Calculated properties

The initial uptake of MoOCl4 with no inhibitor on TiN(111), with a full layer of O in the places of the next N, and H on one O in three versus amorphous SiO2 with 4.1 OH per nm² (precursor at 10 Pa) was studied in transition-state theory on optB88-vdW//r2SCAN+rVV10 (no better than guessing on published processes) (remark: r2SCAN+rVV10 missed its lab check on sticking probabilities; first steps on ideal surfaces, not a film's selectivity; one patch of a glass that a learned potential made; the slab has a lower form; this approach missed its lab check on selectivity), where its log₁₀ of the uptake selectivity ratio, oxidized TiN over SiO2, at 250 °C equals 1.1, its log₁₀ of the uptake selectivity ratio, oxidized TiN over SiO2, at 400 °C equals 1.9 and its log₁₀ of the uptake selectivity ratio, oxidized TiN over SiO2, at 550 °C equals 2.4.